Calculated properties

DFT-r2SCAN predicts that an O atom (bonded to 1 In and 2 Zn; 2.98 Å from the defect) at interstitial H (charge -1; as H on metal; nearest metals Zn at 1.6 Å, Zn at 2.6 Å, Ga at 2.7 Å, Zn at 3.1 Å and In at 3.1 Å) in reduced-density amorphous InGaZnO4 (ρ = 5.24 g cm⁻³) (remark: not checked against measurements; a learned potential made the glass; usually not the lowest form at this charge; without the cell's charged background, about 0.2 eV higher per unit of positive charge; with the core hole its sign may differ) has an O 1s BE shift (initial state only) vs. mean O BE of the defect-free film of -0.96 eV and an initial-state contribution to the O 1s binding energy shift, referenced to the same atom with no defect present of -0.21 eV.